First-principles data

Within r²SCAN+rVV10, Al2EuSe2S2 (Cccm, No. 66) is found to have a distance to the next valence band of its spin of 0.00 eV and a distance to the valence top of the other spin of 2.44 eV.